Calculated properties

When Ge on Al's site next to Zn on Al's site in wurtzite AlN [P63mc] (charge +1, spin 1/2, about C1 symmetry, nucleus: N with 3 Al at 1.84 to 1.89 Å and 1 Zn at 1.96 Å, 3.29 Å from the atom with the most spin) is calculated with r2SCAN on HSE06 geometries (remark: in a test radical the isotropic part was over 25% off the all-electron value), the isotropic ¹⁴N hfcc is 3.53 MHz and the ¹⁴N anisotropic hyperfine constant b (A∥ = a + 2b) is 3.57 MHz. When K_Ga in wurtzite gallium(III) nitride [P63mc] (charge +1, spin 3/2, about Cs symmetry, nucleus: N with 4 Ga at 1.94 to 1.95 Å, 2.87 Å from the atom with the most spin, mean of 3 alike) is calculated with PBEsol on HSE06 geometries (remark: a state with opposed spins is lower; the ground state is unsure), the isotropic ¹⁴N hfcc is 1.07 MHz, the ¹⁴N anisotropic hyperfine constant b (A∥ = a + 2b) is 0.99 MHz, the e²Qq/h (¹⁴N) is 0.24 MHz and the site spin magnetisation (Voronoi-cell integration) is 0.057 electrons.